{"formula": "Cu", "sg": "Fm-3m", "case": "in shear on (111) along [1-10], other stresses relaxed", "xc": "r²SCAN", "lowest Christoffel eigenvalue ρv² over all propagation directions at 10.5% shear strain [GPa]": 10.0}
{"formula": "the aqueous conversion of [As(C2H4NO2)(OH)3]⁻ (seesaw, singlet, ligand bound by 1 amine N) to [AsO(C2H4NO2)(OH)]⁻ (trigonal pyramidal, singlet, ligand bound by 1 amine N)", "case": "balanced by liquid water; ligand, in any protonation state: glycinate", "xc": "ωB97M-V/SMD//B3LYP-D4 with no outer waters", "remark": "not checked against measurements", "standard free energy change ΔG° at 25 °C [kJ mol⁻¹]": 10.7}
{"formula": "rutile MgF₂", "sg": "P4₂/mnm", "case": "Bi dopant on a Mg site, with the pure elements as reservoirs", "xc": "HSE06", "remark": "not checked against measurements", "midgap formation energy [eV]": 5.99, "equilibrium charge state for a mid-gap Fermi level [e]": 1, "E_form at the VBM (q = +3) [eV]": 0.58, "E_form at the VBM (q = +2) [eV]": 0.64, "E_form at the VBM (q = +1) [eV]": 1.26, "E_form at the VBM (q = 0) [eV]": 8.16}
{"formula": "the reaction MoH2Cp2* + H* → MoHCp2* + H2* on Si-terminated tetragonal MoSi2(112) precovered with 7.3 H per nm²", "case": "1.65 nm² cell", "xc": "harmonic transition-state theory on rev-vdW-DF2", "remark": "this method missed its lab check on clean surfaces' barriers; the surface itself rearranges; may be too fast, as any rise to the separated fragments isn't counted", "log10 of the forward rate constant in site⁻¹ s⁻¹ at 200 °C and unit coverages": 1.9, "log10 of the forward rate constant in site⁻¹ s⁻¹ at 300 °C and unit coverages": 3.8, "log10 of the forward rate constant in site⁻¹ s⁻¹ at 400 °C and unit coverages": 5.1}
{"formula": "gas-phase reaction AlH3(thf) → AlH3 + THF", "case": "thf: tetrahydrofuran", "xc": "ωB97M-V//PBE0-D3(BJ)", "remark": "this method missed its lab check", "G(products) − G(reactants) at 500 K and 1 bar [kJ mol⁻¹]": 39, "G(products) − G(reactants) at 700 K and 1 bar [kJ mol⁻¹]": 12}
{"formula": "zinc-blende SiGe", "sg": "F-43m", "case": "vacancy of Si next to interstitial H, an ordered alloy, net spin 0 μB at charge +1 and 1 μB at charge 0", "xc": "HSE06", "remark": "such values missed their lab check", "relaxation energy in charge state +1, from the equilibrium geometry of charge state 0 [eV]": 0.12, "electron–phonon coupling strength (Huang–Rhys factor) in charge state +1, from the geometry of charge state 0": 9.7, "1D effective phonon energy ħΩ, charge +1, +1/0 CCD [meV]": 13, "relaxation energy in charge state 0, from the equilibrium geometry of charge state +1 [eV]": 0.14, "electron–phonon coupling strength (Huang–Rhys factor) in charge state 0, from the geometry of charge state +1": 11, "1D effective phonon energy ħΩ, charge 0, +1/0 CCD [meV]": 13}
{"formula": "a single Ti adatom on Ti(0001) under 3% of biaxial tension", "xc": "RPBE", "remark": "the same calculation in r2SCAN+rVV10 missed its lab check on metal adatoms", "energy of adsorption from the free atom (negative for stable adsorption) [eV]": -3.947}
{"formula": "HCl/m-WO₃(001) at a coverage of 5.5 HCl per nm², starting from the clean surface", "case": "1.08 nm² cell", "xc": "r²SCAN+rVV10", "shift of the vacuum level from the unmodified surface, relative to the potential deep in the slab [eV]": -0.09}
{"formula": "hydroxylated β-Ga₂O₃(010) surface with 5.8 terminal and 5.8 bridging OH groups per nm²", "case": "C atom (in C2H5O; bonded to 2 H, O and C) of the adsorbed product of the step OH* + EtOH → OEt* + H2O, coverage 0.73 per nm²", "xc": "PBEsol ΔSCF on r²SCAN+rVV10 geometries", "remark": "not checked against measurements; the product may have lower forms", "shift in C 1s binding energy relative to C bonded to 2 H, O and C in gas-phase ethanol [eV]": -1.50}
{"formula": "glassy In₂O₃", "case": "O atom (neighbours In at 2.11 Å (which has 5 O), In at 2.14 Å (5 O), In at 2.33 Å (6 O), In at 2.39 Å (6 O); 2.53 Å from the defect) at an O vacancy (charge +2; the missing O was bonded to 3 In; nearest metals In at 2.3 Å, In at 2.3 Å, In at 2.6 Å, In at 3.0 Å and In at 3.5 Å), 1 eV broadening, energy scale calibrated to ZnO's measured peak", "xc": "LAK with a full core hole on r²SCAN geometries", "remark": "not checked against measurements; a learned potential made the glass; includes a lasting rearrangement of the glass", "X-ray absorption cross-section σ at O K-edge peak 1 of 3 [Mb]": 0.85, "X-ray absorption cross-section σ at the 2nd of 3 O K-edge peaks [Mb]": 0.72, "σ_abs at the 3rd of 3 O K-edge peaks [Mb]": 0.52}
{"formula": "wurtzite AlN", "sg": "P63mc", "case": "Sc on Al's site next to interstitial N, charge 0, spin 1/2, about Cs symmetry, nucleus: Sc with 6 N at 2.03 to 2.78 Å, part of the defect, 2.08 Å from the atom with the most spin", "xc": "DD-PBE0 on HSE06 geometries", "remark": "not checked against measurements; the sign means little, as η is near 1", "eQV_zz/h at the ⁴⁵Sc nucleus [MHz]": -25.7}
{"formula": "monoclinic ZrO₂", "case": "O vacancy next to a La dopant on a Zr site, charge +2, spin 1/2, on the O site with 3 Zr at a mean 2.09 Å, about C1 symmetry, nucleus: O with 3 Zr at 2.15 to 2.62 Å and 1 O at 2.43 Å, with the most spin", "xc": "HSE06", "¹⁷O principal hyperfine coupling constant (smallest in magnitude) [MHz]": 65.8, "¹⁷O HFC principal value A_ii (second largest in magnitude) [MHz]": 68.6, "largest-magnitude principal value of the ¹⁷O hyperfine tensor [MHz]": -281, "A_iso^core(¹⁷O) [MHz]": 100}